First-principles data

1. ordered Mg<sub>0.5</sub>Hg<sub>0.5</sub>Te (Pmn2<sub>1</sub>, orthorhombic): LDA computed band-gap energy 0.30 eV